Simulation summary

[GGA-PBEsol] Hg3SSe2 (space group P3m1, No. 156), under an applied pressure of 4 GPa: volume = 26.0 Å^3/atom